Simulation summary

[DD-PBE0 on HSE06 geometries] zinc-blende SiGe (F-43m, No. 216), substitutional B impurity at the Si site adjacent to the Si vacancy, an ordered alloy, charge 0, spin 1/2, about Cs symmetry, nucleus: Si with 4 Ge at 2.40 to 2.41 Å, 6.11 Å from the atom with the most spin, mean of 2 alike (remark: the isotropic part lacks core polarization): ²⁹Si a_iso = -11.2 MHz, ²⁹Si anisotropic HFCC A_aniso (A∥ = A_iso + 2A_aniso) = -2.38 MHz
[PBEsol on HSE06 geometries] diamond cubic Si (Fd-3m), Pd on Si's site, charge +1, spin 1/2, about C3v symmetry, nucleus: Si with 4 Si at 2.35 to 2.37 Å, 7.83 Å from the atom with the most spin, mean of 3 alike (remark: the isotropic part lacks core polarization): ²⁹Si a_iso = -7.70 MHz, ²⁹Si anisotropic HFCC A_aniso (A∥ = A_iso + 2A_aniso) = -1.70 MHz
[HSE06] 4H-SiC, C self-interstitial adjacent to an O interstitial defect, 4H polytype, charge -1, spin 1/2, about Cs symmetry, nucleus: Si with 4 C at 1.76 to 1.89 Å, 1.76 Å from the atom with the most spin (remark: the isotropic part lacks core polarization): ²⁹Si a_iso = 30.5 MHz, ²⁹Si anisotropic HFCC A_aniso (A∥ = A_iso + 2A_aniso) = 0.74 MHz
[r2SCAN on HSE06 geometries] β-Si3N4, Si vacancy, charge -1, spin 1/2, about C1 symmetry, nucleus: Si with 4 N at 1.69 to 1.74 Å, 1.69 Å from the atom with the most spin (remark: the isotropic part lacks core polarization): ²⁹Si a_iso = 25.4 MHz, ²⁹Si anisotropic HFCC A_aniso (A∥ = A_iso + 2A_aniso) = -2.39 MHz
[HSE06] sinoite (Si2N2O), substitutional B impurity at the Si site adjacent to a H interstitial defect, charge +1, spin 1/2, about C1 symmetry, nucleus: Si with 1 O at 1.61 Å and 3 N at 1.70 to 1.82 Å, 1.82 Å from the atom with the most spin (remark: the isotropic part lacks core polarization): ²⁹Si a_iso = 25.8 MHz, ²⁹Si anisotropic HFCC A_aniso (A∥ = A_iso + 2A_aniso) = 0.39 MHz
[DD-PBE0 on HSE06 geometries] zircon-type HfSiO4, Hf vacancy, charge +2, spin 1, about C2 symmetry, nucleus: Si with 4 O at 1.60 to 1.70 Å, 1.7 Å from the atom with the most spin, mean of 2 alike (remark: the state is in doubt; the isotropic part lacks core polarization): ²⁹Si a_iso = 15.9 MHz, ²⁹Si anisotropic HFCC A_aniso (A∥ = A_iso + 2A_aniso) = -0.56 MHz
[DD-PBE0 on HSE06 geometries] quartz (SiO2) (P3221, No. 154), O self-interstitial adjacent to the O self-interstitial, charge -1, spin 1/2, about C1 symmetry, nucleus: Si with 4 O at 1.61 to 1.62 Å, 2.92 Å from the atom with the most spin (remark: the isotropic part lacks core polarization): ²⁹Si a_iso = 0.99 MHz, ²⁹Si anisotropic HFCC A_aniso (A∥ = A_iso + 2A_aniso) = -0.60 MHz